Simulation summary

## hexagonal Os (space group P63/mmc, no. 194), one nitrogen atom captured by a single vacancy
RPBE on rescaled r2SCAN geometries results
remark: not checked against measurements
common logarithm of the vacancy content per matrix atom that puts half of the N in N–vacancy complexes at 100 °C: -29.1
common logarithm of the vacancy content per matrix atom that puts half of the N in N–vacancy complexes at 400 °C: -16.3
common logarithm of the vacancy content per matrix atom that puts half of the N in N–vacancy complexes at 800 °C: -10.4